{"formula": "the gas-phase dissociation SnF2(OH)2⁺ → SnF2(OH)⁺ + OH", "xc": "ωB97M-V//ωB97X-D3(BJ)", "remark": "not checked against measurements", "dissociation energy at 0 K [eV]": 1.43}
{"formula": "gas-phase dissociation SiMe3(dmp)⁺ (rearranged) → SiMe2(dmp) + CH3⁺", "case": "dmp: 3-dimethylaminopropyl", "xc": "ωB97M-V//ωB97X-D3(BJ)", "remark": "not checked against measurements", "dissociation energy at 0 K [eV]": 6.47}
{"formula": "gas-phase dissociation Ir(hfac)⁺ → Ir + hfac⁺ (rearranged)", "case": "hfac: hexafluoroacetylacetonato", "xc": "ωB97M-V//ωB97X-D3(BJ)", "remark": "not checked against measurements; includes a large, rough spin-orbit shift", "dissociation energy at 0 K [eV]": 5.53}
{"formula": "the gas-phase dissociation SbH2F⁻ → SbH2⁻ + F", "xc": "ωB97M-V//ωB97X-D3(BJ)", "remark": "not checked against measurements", "dissociation energy at 0 K [eV]": 3.35}